Crystal  Space group  System  Functional  Remark  ΔEf [eV/atom]
MgO  -  freestanding sheet  DFT-PBEsol  doubtful: it includes the strain energy of another functional's geometry  -2.3
Ba₂ZrSnO₆  P4/mmm  -  MACE-MPA-0+D3(BJ) (machine-learned potential)  -  -3.0
MnPtAgGa  F4̄3m  -  MACE-MPA-0 (machine-learned potential)  -  -0.2
Nb3W3Co6Ni  Cm  -  DFT (LDA)  doubtful: it includes the strain energy of another functional's geometry  -0.2
HfCrN₂  P6̄m2  -  DFT-PBE  -  -0.8
ordered W₀.₇₅Mo₀.₂₅Se₂  Pmm2  -  MACE-MPA-0+D3(BJ) (machine-learned potential)  -  -0.6
ordered Cd₀.₅Zn₀.₅Se₀.₅Te₀.₅  P3m1  -  PET-MAD-S 1.6 (machine-learned potential)  -  -0.7
Li₂MgPb  Fm3̄m  -  DFT-PBE  -  -0.3
ordered Cd₀.₂Mg₀.₈S₀.₆Se₀.₄  R3m  -  DFT (LDA)  -  -1.3
InGa3P3As  Amm2  -  DFT-r2SCAN  -  -0.5
GeZrO₄  P4̄m2  -  DFT-PBE  -  -2.3
Ag₃CuCl₄  R3̄m  -  DFT (LDA)  -  -0.5
RuPd₂NiSi₈  Cm  -  DFT-PBE  -  -0.3
Ta2NbC3  P-6  -  DFT-PBE  doubtful: it includes the strain energy of another functional's geometry  -0.1
TiSiO₄  I4̄  -  DFT (LDA)  doubtful: it includes the strain energy of another functional's geometry  -3.1
CaMn₂O₄  I4₁/a  -  DFT-r2SCAN  not the ground state  -2.5